With r²SCAN+U, we obtain for CaNiP2O7 (P-1) a specific heat capacity at constant volume c_V (T = 298 K) of 0.661 kJ/(kg K).
Calculations on O3-type NaCrS2 with r2SCAN yield a specific heat capacity at constant volume c_V (T = 298 K) of 0.645 kJ/(kg K).
With r²SCAN+rVV10, we obtain for KMgBi (P4/nmm) a specific heat capacity at constant volume c_V (T = 298 K) of 0.265 kJ/(kg K).
Calculations on tetragonal Ag2AlBS4 (I-4) with r2SCAN yield a specific heat capacity at constant volume c_V (T = 298 K) of 0.439 kJ/(kg K).
Calculations on rhombohedral Fe2SiO4 (R-3) with r²SCAN+U yield a specific heat capacity at constant volume c_V (T = 298 K) of 0.615 kJ/(kg K).
Calculations on orthorhombic Zr2O(PO4)2 (Cmce) with r2SCAN yield a specific heat capacity at constant volume c_V (T = 298 K) of 0.553 kJ/(kg K).
Calculations on tetragonal RbMnP (P4/nmm) with r²SCAN+rVV10 yield a specific heat capacity at constant volume c_V (T = 298 K) of 0.410 kJ/(kg K).
With r2SCAN, we obtain for monoclinic Na3BO3 (P21/c) a specific heat capacity at constant volume c_V (T = 298 K) of 1.01 kJ/(kg K).
Calculations on beta-K2SO4 with r2SCAN yield a specific heat capacity at constant volume c_V (T = 298 K) of 0.722 kJ/(kg K).
With r2SCAN, we obtain for RbSnIO6 (P6322) a specific heat capacity at constant volume c_V (T = 298 K) of 0.390 kJ/(kg K).
With r2SCAN, we obtain for monoclinic Eu2(CN2)Cl2 (C2/m) a specific heat capacity at constant volume c_V (T = 298 K) of 0.342 kJ/(kg K).
With r²SCAN+rVV10, we obtain for trigonal BaCa2Bi2 (P-3m1) a specific heat capacity at constant volume c_V (T = 298 K) of 0.191 kJ/(kg K).
With r2SCAN, we obtain for hexagonal La3NiInS7 (P63) a specific heat capacity at constant volume c_V (T = 298 K) of 0.341 kJ/(kg K).
With r2SCAN, we obtain for BaMoO4 (I41/amd) a specific heat capacity at constant volume c_V (T = 298 K) of 0.390 kJ/(kg K).
With r2SCAN, we obtain for orthorhombic Zr2MoO4(PO4)2 (Pbcn) a specific heat capacity at constant volume c_V (T = 298 K) of 0.542 kJ/(kg K).
With r2SCAN, we obtain for monoclinic CuAlSeS (Cc) a specific heat capacity at constant volume c_V (T = 298 K) of 0.442 kJ/(kg K).